Q: What does PBEsol give for a neutral W-on-Br antisite in K2WCl4Br2 (space group I4/m) (36-atom cell, from the pure elements)?
A: The formation enthalpy is 5.88 eV.

Task: estimate the PBEsol result for a neutral H interstitial (H_{i}) in Sc2Se (space group P-3m1) (27-atom supercell, referenced to the pure elements).
Answer: formation enthalpy -1.29 eV

Q: What does HSE06 give for a neutral Al vacancy (V_{Al}) (next to 8 Al and 4 Ga) in Ga5Al7 (space group C2/m) (aluminum-rich, 36 atoms/cell) (remark: doubtful: it includes the strain energy of another functional's geometry)?
A: The formation enthalpy is 0.02 eV.

Task: estimate the r2SCAN result for a neutral Rh vacancy (V_{Rh}) (8-fold site) in MnRh3Zn4 (space group P4/mmm) (32-atom supercell, referenced to the pure elements).
Answer: formation enthalpy 0.92 eV

Q: What does r2SCAN give for a neutral La vacancy (V_{La}) in Mg5LaAg4 (space group P4/mmm) (40-atom supercell, referenced to the pure elements)?
A: The formation enthalpy is 1.14 eV.

Task: estimate the BLYP result for a neutral Ge-on-Sc antisite defect (Ge_{Sc}) in La2Sc2Ge2N (space group I4/mmm) (35-atom supercell, referenced to the pure elements) (remark: doubtful: it includes the strain energy of another functional's geometry).
Answer: formation enthalpy 3.33 eV

Q: What does r2SCAN+rVV10 give for a neutral S vacancy (4-fold site) in CdSn2S3 (space group Imm2) (30-atom cell, from the pure elements)?
A: The formation enthalpy is 2.57 eV.

Q: What does rMS-RPBEl give for a neutral Rh vacancy (V_{Rh}) in SrRhGa3 (space group I4mm) (25-atom supercell, referenced to the pure elements) (remark: doubtful: it includes the strain energy of another functional's geometry)?
A: The formation enthalpy is 1.61 eV.

Q: What does HSE06 give for a neutral Pt vacancy (V_{Pt}) (site 3 of 3) in Pt5NiCu6 (space group Immm) (36-atom supercell, referenced to the pure elements) (remark: doubtful: it includes the strain energy of another functional's geometry)?
A: The formation enthalpy is 1.57 eV.

Q: What does SevenNet-l3i5 (machine-learned potential) give for a neutral Pd vacancy (V_{Pd}) in Pt3Pd3GeSi2 (space group P3) (27-atom supercell, referenced to the pure elements)?
A: The formation enthalpy is 0.83 eV.

Task: estimate the PBEsol result for a neutral Sc-on-Rh antisite defect (Sc_{Rh}) (site 2 of 2) in Sc4FeRh3 (space group I4/mmm) (32-atom supercell, referenced to the pure elements).
Answer: formation enthalpy 2.82 eV

Task: estimate the SevenNet-l3i5 (machine-learned potential) result for a neutral S vacancy (V_{S}) (site 2 of 5) in Cd6S5Se (space group Cm) (36-atom supercell, referenced to the pure elements).
Answer: formation enthalpy 2.77 eV

Task: estimate the OFR2 result for neutral interstitial Se (Se_{i}) in TaSn2S4Se2 (space group C2/m) (27-atom supercell, referenced to the pure elements) (remark: doubtful: it includes the strain energy of another functional's geometry).
Answer: formation enthalpy 1.31 eV

Q: What does HSE06 give for a neutral Cu interstitial (Cu_{i}) in sodium peroxide (space group P6_3/mmc) (oxygen-rich, 32 atoms/cell) (remark: doubtful: it includes the strain energy of another functional's geometry)?
A: The formation enthalpy is 2.27 eV.

Q: What does PET-OMat-S (machine-learned potential) give for a neutral Ga-on-Sc antisite defect (Ga_{Sc}) in Sc3PtGa5 (space group P-62m) (27-atom supercell, referenced to the pure elements)?
A: The formation enthalpy is 2.07 eV.

Q: What does HSE06 give for a neutral Ca vacancy (V_{Ca}) (site 1 of 3) in Ca3Y (space group P4/nmm) (calcium-rich, 32 atoms/cell) (remark: doubtful: it includes the strain energy of another functional's geometry)?
A: The formation enthalpy is 1.23 eV.